DFT results

BeZnSi2P4 (space group I-42m) by HSE06 => volume per atom 17.7 Å3/atom
rhombohedral NbNaO3 (space group R-3c) by B3LYP => theoretical bandgap energy 3.71 eV [measured: NbNaO3 (Pbcm): band gap = 3.4 eV (photoconductivity)]